According to r²SCAN+U, calcite-type CrBO3 has an average chromium spin moment with its induced spin polarisation included of 3 μ_B.

According to r²SCAN+rVV10, Hg2IrF6 (P42/mnm) has an average iridium spin moment with its induced spin polarisation included of 1 μ_B.

At the r²SCAN+rVV10 level, K2TcCl6 (Fm-3m) shows an average technetium spin moment with its induced spin polarisation included of 3 μ_B.

According to r²SCAN+U, K2NiP2O6 (R-3m, rhombohedral) has an average nickel spin moment with its induced spin polarisation included of 2 μ_B.

At the r2SCAN level, iron nickel germanide (FeNiGe4) (I4/mcm, tetragonal) (remark: With all its spins parallel, the crystal lies 104 meV per spin above this order in r2SCAN, which is far less than in the model. So its spins don't follow the model, and none of these values can be relied on) shows an average iron spin moment with its induced spin polarisation included of 1.48 μ_B.

At the r2SCAN level, rubidium sodium mercury fluoride (Rb3Na2HgF9) (P-3m1, trigonal) shows an average mercury spin moment with its induced spin polarisation included of 1.99 μ_B.

According to r²SCAN+rVV10, C26H24CoN10O4S4 (P-1, triclinic) has an average cobalt spin moment with its induced spin polarisation included of 3 μ_B.

According to r2SCAN, CaLaCrMoO6 (Pc, monoclinic) has an average chromium spin moment with its induced spin polarisation included of 2.8 μ_B and an average molybdenum spin moment with its induced spin polarisation included of 1.8 μ_B.

According to r²SCAN+U, Na3Mn2SbO6 (C2/m, monoclinic) has an average manganese spin moment with its induced spin polarisation included of 5 μ_B.

According to r2SCAN, CrRuZn (I4mm) has an average chromium spin moment with its induced spin polarisation included of 2.27 μ_B.

According to r²SCAN+U, copper mercury palladium oxide (CuHgPdO4) (Imma, orthorhombic) has an average copper spin moment with its induced spin polarisation included of 1 μ_B.

At the r2SCAN level, the Ti-V-Mn compound TiVMn2 (P4/mmm, tetragonal) (remark: may be wrong, to judge by measurements) shows an average vanadium spin moment with its induced spin polarisation included of 1.68 μ_B and an average manganese spin moment with its induced spin polarisation included of 1.32 μ_B.